Calculated properties

r²SCAN gives Au substituting for Zn in Rh2NiZn4 [I4/mmm] (1 in 16) a lattice constant a of 5.758 Å, a lattice constant c of 6.048 Å, a mean distance from the doped site to its 6 nearest neighbours of 2.631 Å and a change in volume per atom of 1.309 %.
r²SCAN gives rhombohedral CuS₂ (copper sulfide) [R3̄m, no. 166] a lattice constant a of 3.655 Å, a lattice constant c of 13.35 Å, a density of 4.117 g/cm³, a mean distance to the nearest neighbour of 2.162 Å and a shortest distance between two atoms of 2.027 Å. When CuS2 (pyrite type, Pa-3) is measured, the density is 4.24 g/cm³.
r²SCAN gives neutral iron on the tantalum site (FeTa) in cubic TaRu₂Fe intermetallic [Fm3̄m, no. 225] (32-atom cell) a spin polarisation near the Fermi level of -12.80 %, a net spin moment of the cell of 41.58 μB and a largest spin moment on one atom of 3.413 μB.
GGA-PBEsol gives a film, in (001) orientation, of Ir₂O₂F₃ (about 11 Å thick (on the ordered crystal's own axes)) a lattice constant a of 4.653 Å, a lattice constant b of 6.654 Å, a mean distance to the nearest neighbour of 1.948 Å and a height between the outermost atoms of 10.95 Å.
HSE predicts that a film, in (101) orientation, of WGe₂ (tungsten germanide) (about 12 Å thick) has a work function of 4.92 eV.
AM05 predicts that a (101̄0)-oriented surface of hexagonal La₆GaSn₂ intermetallic [P6̄2m, no. 189] (14.1 Å film) (remark: doubtful: it includes the strain energy of another functional's geometry) has a surface energy of 0.95 J/m².
DFT-LDA predicts that Ge substituting for Si in Co2ZrSi2 [I4/mmm] (1 in 10) (remark: doubtful: it includes the strain energy of another functional's geometry) has a substitution energy of 0.91 eV.
rev-vdW-DF2 predicts that a (101)-oriented surface of tetragonal Y₅Pd₄In intermetallic [P4/mmm, no. 123] (13.7 Å film) has a density of states within about 0.2 eV of the Fermi level of 0.616 states/eV per atom.